Q: What does a learned potential, harmonic, on a structure that the potential relaxed and DFT didn't give for Na2CuTiO4 in C2/m?
A: The MLIP-predicted lowest ω_opt(Γ) (< 0 if imaginary) is -137 cm-1, the maximum phonon frequency at Γ from a machine-learned interatomic potential (no NAC) is 643 cm-1, the minimum phonon frequency over cell-doubling q-points with a machine-learned interatomic potential (negative values denote imaginary frequencies) is -133 cm-1, the MLIP minimum phonon frequency ω_min (negative if imaginary, otherwise 0) is -137 cm-1 and the highest phonon frequency from a machine-learned interatomic potential is 718 cm-1.

Task: estimate the a learned potential, harmonic, on a structure that the potential relaxed and DFT didn't result for triclinic CuTaMoO₆ in No. 1.
Answer: MLIP-predicted lowest ω_opt(Γ) (< 0 if imaginary) 53 cm-1, maximum phonon frequency at Γ from a machine-learned interatomic potential (no NAC) 970 cm-1, minimum phonon frequency over cell-doubling q-points with a machine-learned interatomic potential (negative values denote imaginary frequencies) 44 cm-1, MLIP minimum phonon frequency ω_min (negative if imaginary, otherwise 0) 0 cm-1, highest phonon frequency from a machine-learned interatomic potential 972 cm-1 and average phonon frequency from a machine-learning interatomic potential 358 cm-1

Task: estimate the a learned potential, harmonic, on a structure that the potential relaxed and DFT didn't result for Ti2GaN in P63/mmc (element: Ga).
Answer: MLIP-predicted lowest ω_opt(Γ) (< 0 if imaginary) 98 cm-1, maximum phonon frequency at Γ from a machine-learned interatomic potential (no NAC) 617 cm-1, minimum phonon frequency over cell-doubling q-points with a machine-learned interatomic potential (negative values denote imaginary frequencies) 58 cm-1, MLIP minimum phonon frequency ω_min (negative if imaginary, otherwise 0) 0 cm-1, highest phonon frequency from a machine-learned interatomic potential 628 cm-1 and average phonon frequency from a machine-learning interatomic potential 322 cm-1

Task: estimate the a learned potential, harmonic, on a structure that the potential relaxed and DFT didn't result for monoclinic CsVWO₆ in No. 9.
Answer: MLIP-predicted lowest ω_opt(Γ) (< 0 if imaginary) 45 cm-1, maximum phonon frequency at Γ from a machine-learned interatomic potential (no NAC) 973 cm-1, minimum phonon frequency over cell-doubling q-points with a machine-learned interatomic potential (negative values denote imaginary frequencies) 37 cm-1, MLIP minimum phonon frequency ω_min (negative if imaginary, otherwise 0) 0 cm-1, highest phonon frequency from a machine-learned interatomic potential 980 cm-1 and average phonon frequency from a machine-learning interatomic potential 375 cm-1